Calculated properties

compound & symmetry & case & method & result \\
\hline
Mg₅ZnO₆ & P4/mmm & +3% equibiaxial strain in (001) & r2SCAN & energy relative to the unstrained structure 15.27 meV per atom; mean in-plane stress σ∥ (positive = tensile) 8.376 GPa \\
BaGa & R3̄m & uniaxial strain ε = +3% along [112̄0] & PBEsol & energy relative to the unstrained structure 4.885 meV per atom; uniaxial stress (tension positive) 1.466 GPa \\
ordered Sr₂Zn₀.₅Cd₀.₅Bi₂ & Cm & +3.6% equibiaxial strain in (001) & r2SCAN & energy relative to the unstrained structure 15.96 meV per atom; mean in-plane stress σ∥ (positive = tensile) 2.017 GPa \\
RuGe₂ & C2/m & uniaxial strain ε = +1% along [100] & HSE06 & energy relative to the unstrained structure 1.550 meV per atom; uniaxial stress (tension positive) 3.239 GPa \\
Cu₂CdSiSeTe₃ & Cm & uniaxial strain ε = -1% along [100] & PBEsol & energy relative to the unstrained structure 0.518 meV per atom; uniaxial stress (tension positive) -0.641 GPa \\
MoPt2-type VNi₂ & - & -0.8% equibiaxial strain in (001) & PET-OMAD-S (machine-learned potential) & energy relative to the unstrained structure 1.932 meV per atom; mean in-plane stress σ∥ (positive = tensile) -3.552 GPa \\
ordered Sc₀.₅Al₀.₅N & C2/m & uniaxial strain ε = +2% along [100] & PBEsol & energy relative to the unstrained structure 5.416 meV per atom; uniaxial stress (tension positive) 9.009 GPa \\
GaAl₃BP₅ & R3m & +2% equibiaxial strain in (0001) & r2SCAN+rVV10 & energy relative to the unstrained structure 9.340 meV per atom; mean in-plane stress σ∥ (positive = tensile) 3.897 GPa \\